Compound; Symmetry; Case; Method; Remark; Result
NaGeBiTe3; P3m1; -1% uniaxial strain along [0001]; hybrid DFT (HSE06); -; mean transverse strain 0.238 %
TaFe4Zn; F-43m; -; MACE-MPA-0 (machine-learned potential); -; volume 13 Å³ per atom
Pt4Ni; I4/mmm; -; DFT (r2SCAN); doubtful; spin polarisation near the Fermi level -26.12 %
Cu2FeAl; Fm-3m; -; WC; not the ground state; magnetic moment 0.7 μB per atom